When the recoil ejection of AlF2 from the surface of OH-terminated a-Al2O3, reconstructed, then dosed with HF at 7.2 nm⁻² (Al at z_top − 1.99 Å (z_top = highest atom), AlF2 kicked as one unit along the outward normal, bonded to the surface via 1 Al-O and 2 Al-F, A = 1.11 nm², T = 0 K) is calculated with r2SCAN+rVV10 on r2SCAN geometries (remark: not checked against measurements; a learned potential made the glass), the frozen-atom removal energy (to take neutral AlF2 far away with every atom frozen) is 9.83 eV. When the recoil ejection of HfCl from the surface of (-111) facet of monoclinic HfO2 with an added HCl loading of 0.8 per nm² on the formerly bare surface (outward normal recoil on the HfCl moiety as a whole, bridging ligands shared with neighbours included, surface coordination 6 Hf-O/2 Cl-Hf, Hf 1.82 Å down from the highest atom, 1.31 nm² surface cell, 0 K) is calculated with RPBE on r2SCAN geometries (remark: not checked against measurements), the frozen-atom removal energy (to take neutral HfCl far away with every atom frozen) is 21.25 eV. We ran PBEsol on r2SCAN geometries on the recoil ejection of O from the surface of F-modified MgO(100) (O → 2 F, 11.4 per nm²), initially bare (T = 0 K, cell area A = 1.41 nm², outward recoil ⊥ surface, O bound to 4 substrate Mg atoms, height −2.09 Å relative to the topmost atom) (remark: not checked against measurements) and found that its frozen-atom removal energy (to take neutral O far away with every atom frozen) is 9.76 eV. When the recoil ejection of F from the surface of initially bare amorphous InGaZnO4 surface with O replaced by 2 F (0.9 per nm²) (kick along the outward normal to the F atom, which has 1 F-In and 1 F-Ga bonds to the surface and is outermost, 1.16 nm² cell at 0 K) is calculated with PBEsol on r2SCAN geometries (remark: not checked against measurements; a learned potential made the glass), the frozen-atom removal energy (to take neutral F far away with every atom frozen) is 5.90 eV.